amorphous In-Ga-Zn oxide (In:Ga:Zn = 2:1:3), O atom (bonded to 2 In and 1 Zn; to 3 In and 1 Zn without the defect; 2.85 Å from the defect) at an O vacancy holding one H (charge +1; as H on metal; the missing O was bonded to 2 In and 2 Zn; nearest metals In at 1.9 Å, Zn at 1.9 Å, In at 2.4 Å, Zn at 2.4 Å and Zn at 3.7 Å) by DFT-r2SCAN (remark: not checked against measurements; a learned potential made the glass; without the cell's charged background, about 0.2 eV higher per unit of positive charge; with the core hole its sign may differ) => initial-state ΔBE(O 1s) vs. the O mean in the defect-free film -0.26 eV, initial-state ΔBE(O 1s) vs. the same atom without the defect -0.09 eV
c-indium sesquioxide, Bi_{In} center, indium site having 6 oxygen neighbours, mean distance 2.19 Å, excess of spin-up over spin-down worth 0 μB at charge +2 and 1 μB at charge +1, charge +2 relaxed to a metastable form by DFT-r2SCAN (remark: the host also self-traps holes; from an extrapolated curve; such barriers missed their lab check, and real ones can be far lower) => ΔE_b for h⁺ capture (Marcus), initial charge state +1 0.01 eV